Simulation summary

Compound & Case & Functional & Remark & Result \\
\hline
the 180° domain wall on (31-40) in wurtzite ZnS & an IDB* with a kink every 3½ cells, whose step moves those kinks, at +2% biaxial strain across the polar axis & r2SCAN+rVV10 & - & average zinc bond length within a domain 2.348 Å; mean bond distance around Zn atoms at the domain wall 2.348 Å; avg. Zn bond length, DW migration TS 2.345 Å \\
rutile TiO2 with 2 Zn for Ti and 2 O vacancies in 8 formula units & lowest arrangement found, stress-free, space group P1 & r2SCAN+rVV10 & not checked against measurements; the rutile cell is probably only metastable & ⟨Zn–X⟩ bond length 1.993 Å; shortest Zn bond length 1.876 Å; effective coordination number of Zn 4.3; maximum displacement of zinc atoms from their ideal sites 0.53 Å; ⟨Ti–X⟩ bond length 1.907 Å; shortest Ti bond length 1.734 Å \\